Calculated properties

trigonal La₂Y₂Sc₂O₉ (lanthanum yttrium scandium oxide) [#156], on the lattice of La2Y2Lu2O9
functional: PBE
mean electron mass: 1.57 m_e

AsBiSe₂Te, nanosheet
functional: PW91
mean electron mass: 0.09 m_e

tetragonal ordered NaCl₀.₇₅Br₀.₂₅ [#139]
functional: WC
mean electron mass: 0.37 m_e

orthorhombic ordered BaZr₀.₅Ti₀.₅O₃ [#25]
functional: GLLB-SC
mean electron mass: 1.88 m_e

Ca3Ti2SnO9 [Cm]
functional: PBE
remark: doubtful
mean electron mass: 1.91 m_e

tetragonal Ca₂O₈TeW [#82], -3% biaxial strain in the (100) plane, other dimensions held
functional: r²SCAN
mean electron mass: 1.24 m_e

Y2O2Te [I4/mmm], +2% biaxial strain in the (001) plane
functional: PBE
mean electron mass: 1.71 m_e

Hf2ZrSiO8 [Amm2]
functional: PBE
mean electron mass: 1.07 m_e